Simulation summary

baddeleyite-type HfO2, Re(Hf), total magnetic moment 1 μB for q = -4 and 0 μB for q = -5 / DD-r2SCAN (remark: an unsure charge correction; such barriers missed their lab check, and real ones can be far lower) / classical electron capture barrier at charge -4 from the configuration coordinate diagram: 0.00 eV / non-radiative electron-capture barrier by Marcus theory, starting from charge state -4: 0.00 eV